Calculated properties

crystal  symmetry  case  theory  result
Cd₂S₂SeZn  Cmc2₁  -  HISS  Γ-point frequency of the computational cell's topmost phonon branch 313.2 cm^-1
Cl₆MnPt  R3̄  -  r2SCAN meta-GGA  Γ-point frequency of the computational cell's topmost phonon branch 327.5 cm^-1
GeO₄Ti  I4₁/a  -  r2SCAN meta-GGA  Γ-point frequency of the computational cell's topmost phonon branch 810.7 cm^-1
Al2SeSCl2  Pm  -  PET-OMAD-S+D3(BJ) (machine-learned potential)  Γ-point frequency of the computational cell's topmost phonon branch 565.8 cm^-1; ΔH_mix relative to AlSCl (P3m1) and AlSeCl (P3m1) 2.326 meV/atom
PoSe₄Te  C2  -  HSE06+D3(BJ)  Γ-point frequency of the computational cell's topmost phonon branch 217.8 cm^-1; ΔH_mix relative to TeSe₂ (C2) and PoSe₂ (C2) 5.756 meV/atom
K3Br2ClF6  C2/m  -  PET-MAD-S 1.6 (machine-learned potential)  Γ-point frequency of the computational cell's topmost phonon branch 477.1 cm^-1; ΔH_mix relative to KClF₂ (C2/m) and KBrF₂ (C2/m) 1.751 meV/atom
PbSe₄Sr₄Te  I4/m  -  r2SCAN meta-GGA  Γ-point frequency of the computational cell's topmost phonon branch 149.8 cm^-1; ΔH_mix relative to Sr₄PbSe₅ (I4/m) and Sr₄PbTe₅ (I4/m) 9.116 meV/atom
bismuth oxysulphide (Bi₂O₂S)  Pnnm  external pressure of 16 GPa  GGA-PBEsol  Γ-point frequency of the computational cell's topmost phonon branch 584.6 cm^-1